r²SCAN predicts that Al4 As4 In1 N1 (space group Imm2) has an average distance between each Al atom and its closest neighbour of 2.158 Å.

HSE gives Cd1 Mg1 O3 Zn1 (space group P3m1) (biaxial ε$_∥$ = -1.5%, (0001) plane) a computed energy gap of 1.84 eV.

r²SCAN+D3(BJ)-ATM predicts that Mg6 S1 Se2 Te3 (space group Pm) (+2.4% biaxial strain in (100), no Poisson relaxation) has a relative permittivity ε$_r$ (electronic contribution, averaged over directions) of 4.609 and a n$_∞$ (orientational average) of 2.147.

HSE gives Ag1 In1 Se2 Sn1 Te2 (space group P1) a computed energy gap of 1.37 eV.

GGA-PBEsol gives Cr1 La2 Mo1 O8 (space group C2) (+3% strain along [001], no Poisson relaxation) an average nearest-neighbor distance ⟨d$_{NN}$⟩ of 1.897 Å, a minimum distance from Mo to its nearest neighbors of 1.784 Å and a maximum first-shell Mo–neighbour separation r$_{max}$ of 1.804 Å.

GGA-PBEsol gives Cu2 Lu2 S5 Se1 Sr2 (space group Cm) a directionally averaged hole effective mass (harmonic mean) of 0.508 m0, an isotropic shear modulus μ (Hill approximation) of 35.20 GPa, an E$_{Hill}$ of 89.04 GPa, a highest Γ-point phonon frequency of the simulation cell of 302.6 cm⁻¹, an energy of mixing ΔE$_{mix}$ (reference states: SrLuCuSe$_3$ and SrLuCuS$_3$, both in space group Cmcm) of -2.916 meV per atom and a Poisson's ratio (Hill) of 0.265.

r²SCAN gives HfO2 (space group P42/nmc) (+4.5% uniaxial strain along [001], other dimensions held) an E$_{strained}$ − E$_{unstrained}$ of 18.35 meV per atom and a uniaxial stress (+ tensile, − compressive) of 11.39 GPa.

WC predicts that Ni1 Ta3 (space group Pm$\bar{3}$n) (lattice parameters set to Ta$_3$Pd values) has an electronic density of states near the Fermi level (within about 0.2 eV) of 1.024 states/eV per atom and a largest on-site spin moment of 0.000 Bohr magnetons.